First-principles data

a-SiO2 with a surface OH coverage of 4.1 per nm², reaction O-H* + Si(nPr)Cl3 → O-Si(nPr)Cl2* + HCl (Si(nPr)Cl3 = trichloro(propyl)silane), 1.45 nm² surface unit cell, gas-phase pressure of 10 Pa / transition-state theory on optB88-vdW//r²SCAN+rVV10 (remark: r2SCAN+rVV10 missed its lab check on sticking probabilities; one patch of a glass that a learned potential made; the slab has a lower form) / Arrhenius activation energy for reaction from the adsorbed state (250 °C): 1.45 eV / log10 of the rate constant from the adsorbed state in s⁻¹ at 250 °C: -2.6 / decadic logarithm of the reverse reaction rate constant, k in s⁻¹, at 250 °C: -3.9 / log10 γ (γ = reaction probability per collision) at 250 °C: -10.8